Computed values

PBEsol on r2SCAN geometries predicts that osmium impurity atoms dissolved in V$_2$N (vanadium nitride) (P$\bar{3}$1m) (rich limits set by the pure elements or spontaneous vacancies, ignoring other compounds) (remark: the same calculation in r2SCAN missed its lab check) has an equilibrium activation energy for diffusion by the V vacancy mechanism, relative to its most stable site (V-rich limit) of 5.58 eV and an activation energy for V-vacancy-mediated diffusion at equilibrium under N-rich conditions, referenced to the most stable site of 3.90 eV.